Calculated properties

crystal, space group, case, method, remark, VBM depth below vacuum [eV]
Zn2MgSe3, I-4m2, "(100) facet, 8.1 Å thin film", PBEsol+D3, -, 6.01
NiInO3, R3c, "(11-20) facet, 5.2 Å thin film", GGA-PBEsol, -, 6.02
Al2In2PAs3, P3m1, "(11-20) facet, 10.3 Å thin film", r²SCAN, -, 5.35
AlB2N2P, I-4m2, "(100) facet, 5.9 Å thin film", HISS, "doubtful: the cells may differ in a second way, such as a distortion that only some of them made, so their differences needn't come from the stated change", 5.51